DFT results

| Compound | System | Theory | Remark | Result |
|---|---|---|---|---|
| a-InZnO (In:Zn = 2:1) | H atom (of a hydroxyl; nearest O at 0.983 and 1.65 Å; its O has Zn at 2.05 Å (which has 4 O), In at 2.13 Å (6 O), In at 2.26 Å (5 O)) at interstitial H (charge -1; as a hydroxyl; nearest metals In at 2.4 Å, In at 2.5 Å, Zn at 2.6 Å, In at 2.7 Å and In at 2.8 Å) | r²SCAN | such values missed their lab check, which had only other elements; a learned potential made the glass; it may ionize in a larger cell; metals trap two of the electrons, and in HSE06 such forms are almost never as stable as charge +1; includes a lasting rearrangement of the glass | ²H QCC (C_Q) 0.224 MHz; EFG asymmetry parameter η 0.10 |
| Y-doped Σ9 (221)[1-10] symmetric tilt grain boundary in bcc Mo | one solute atom per 0.89 nm² | r²SCAN | only its sign was checked against measurements | change in Griffith work of interfacial separation per solute atom (Rice-Wang, negative if embrittling), solute at the energetically preferred site on either fracture surface -1.02 eV; solute-induced change in work of separation, with the solute at its most stable site on either fracture surface -0.18 J/m2 |
| the aqueous cleavage of the Ge-O bond of Ge(OH)-OGeOH (a cluster model of GeO) by HF with H3O⁺ | 3 further explicit waters, etchant at 1 mol/L, its parts already together, associative path | LC-ωPBE-D3(BJ)/SMD//B3LYP-D4 | this method missed its lab check | free energy of intermediate 1 (adduct) at 25 °C with respect to the separated reactants -23.0 kJ/mol; Gibbs energy of the second transition state relative to the separated reactants (Ge-F forms, Ge-O breaks and H transfer, 25 °C) 3.2 kJ/mol; G(INT2, adduct) − G(separated reactants) at 25 °C -29.7 kJ/mol; G_rel of the 3rd intermediate (adduct, T = 25 °C, zero at isolated reactants) -47.0 kJ/mol; Gibbs energy of the fourth transition state relative to the separated reactants (Ge-O forms and Ge-O breaks, 25 °C) -27.8 kJ/mol; Gibbs energy ΔG of the post-reactive complex relative to the reactants at infinite separation (25 °C) -43.1 kJ/mol |
| Br on Al3Ta(110), Al-terminated and precovered with 6.5 Al adatoms/nm² | 1.4 nm² cell | rev-vdW-DF2 | - | net Bader charge of the adsorbate -0.79 e; ΔΦ (after minus before adsorption) 0.08 eV; largest harmonic frequency of the adsorbed species 125 cm⁻¹ |
| an extra Fe atom in organosilicate glass (SiCOH) with two methyl groups to three Si | charge +1, mean over cells | DD-PBE0 on r2SCAN geometries | not checked against measurements; the glass is a bond-switching model | diffusion barrier for 10 Å of travel starting at the global-minimum site 0.86 eV |
| reaction Co(tmeda)Cl2* → CoCl2* + tmeda* on Si-terminated CoSi2(111) | tmeda: tetramethylethylenediamine | RPBE//rev-vdW-DF2 | - | activation energy from the adsorbed reactant 0.47 eV; TS energy vs. gas-phase reactant 0.17 eV |
| α-cristobalite SiO2(101) with 4.9 single silanols per nm² | reaction Ge-O-H* + Ti(OMe)4 → Ge-O-Ti(OMe)3* + MeOH (next cycle's ligand exchange; following O-H* + GeCl4 → O-GeCl3* + HCl and then O-GeCl3* + H2O → O-GeCl2(OH)* + HCl and then O-GeCl2(OH)* + H2O → O-GeCl(OH)2* + HCl and then O-GeCl(OH)2* + H2O → O-Ge(OH)3* + HCl; the grafted Ge is bonded to one O of the surface), 1.63 nm² cell | HSE06-D3(BJ)//r2SCAN+rVV10 | - | lowest unoccupied eigenvalue of the final-state slab (E_vac = 0, any gas-phase product removed) -1.77 eV |
| reaction Ru(dmbd)(CO)3* → Ru(CH3C(CH2)C(CH2)CH2)(CO)3* + H* on Ru(10-15) precovered with 11.8 H per nm² | 1.69 nm² cell, dmbd: 2,3-dimethylbutadiene | rev-vdW-DF2 | this method missed its lab check on clean surfaces' barriers; the clean surface was searched harder than the layer; it binds differently on the clean surface | transition-state destabilization relative to the clean surface, both energies referenced to the gas (positive = less stable) 3.15 eV |